DFT results

H/Si(100)-(2×1) at 1 ML coverage (one H on each dimerized Si), band of the wag of CH2 bonded to C and N (mixed with the umbrella of CH3 bonded to C; 3 modes per cell) at the reacting site after the step Si-H* + Hf(NEtMe)4 → Si-Hf(NEtMe)3* + HNEtMe, A$_{cell}$ = 1.2 nm²
functional: rev-vdW-DF2
remark: the product may have lower forms
intensity-weighted average harmonic wavenumber: 1327 cm-1